Computed values

Formula  System  Functional  Remark  Migration energy of the Cu–vacancy pair on Rh sites along [-101] [eV]  Migration energy of the Cu–vacancy pair on Rh sites along [1-21] [eV]  Cu interstitial(cy) migration barrier along [-101] [eV]  Cu interstitial(cy) migration barrier along [1-21] [eV]
Cu transport along the coincidence interface of Rh(111) with α-Al2O3(0001), Al-terminated  domain-matched at 3:1 surface unit cells, 30° twist, Al2O3 carrying strains of -2.2% and -2.2%  DFT (PBEsol)  the same calculation in r2SCAN missed its lab check; an idealized interface; the cell's two interfaces act on each other across the thin layer  1.60  1.60  1.32  1.32